We ran r2SCAN with spin-orbit coupling, ΔSCF scaled to measurement on Lu₂OF₄ [Pmma] (ion: Sb3+) and found that its Sb³⁺ A-band absorption energy is 4.34 eV and its Sb³⁺ emission band position is 2.65 eV.